Computed values

* gaseous NiCl2(thf), name: dichloro(tetrahydrofuran)nickel: binary-encounter-Bethe (BEB) theory on G0W0 levels//ωB97X-D3(BJ) (remark: not checked against measurements) maximum total EI cross section 21.5 Å², peak position of the electron-impact ionization cross section 82 eV
* gaseous GaH2(NiPr2), name: (diisopropylamido)dihydridogallium: binary-encounter-Bethe (BEB) theory on G0W0 levels//ωB97X-D3(BJ) (remark: this method missed its lab check) maximum total EI cross section 24.0 Å²
* gaseous SiF3(OH), name: trifluoro(hydroxy)silane: binary-encounter-Bethe (BEB) theory on Hartree-Fock orbitals with an ωB97M-V threshold (remark: this method missed its lab check) maximum total EI cross section 6.36 Å²
* gaseous TiS, name: titanium monosulfide: binary-encounter-Bethe (BEB) theory on G0W0 levels//ωB97X-D3(BJ) (remark: not checked against measurements) maximum total EI cross section 9.92 Å², peak position of the electron-impact ionization cross section 56 eV